crystal & case & functional & remark & solute binding energy relative to a substitutional site in bulk Mo, negative if bound [eV] \\
\hline
Ti at the symmetric Σ17 [001] tilt grain boundary with (530) boundary plane in bcc Mo & segregation site: most open Mo, boundary area per solute atom = 0.87 nm² & r2SCAN & this method missed its lab check & 0.12 \\